Sn2GeTe3 (space group Immm) / PBEsol / enthalpy of formation: -0.21 eV per atom